Formula & Space group & System & Functional & Result \\
\hline
rhombohedral NiAl(10-10) slab & R-3m, no. 166 & 3.9 Å slab & DFT (PBE) & mean distance to the nearest neighbour 2.397 Å; distance between the film's outermost nuclei 2.672 Å; shortest distance between two atoms 2.369 Å \\
WTe2 & Pmn21 & sheet, 2 layers & PBE+D3(BJ) & mean distance to the nearest neighbour 2.747 Å; height between the outermost atoms 11.07 Å; mean spacing of the layers 6.883 Å \\
MnP-type NiGe(100) slab & - & 8.0 Å slab & DFT (PBEsol) & mean distance to the nearest neighbour 2.348 Å; distance between the film's outermost nuclei 7.188 Å; shortest distance between two atoms 2.310 Å \\
In2O3 & Pbcn & (100) surface, 12.0 Å film & DFT (PBEsol) & mean distance to the nearest neighbour 2.119 Å; distance between the film's outermost nuclei 10.32 Å; shortest distance between two atoms 2.068 Å \\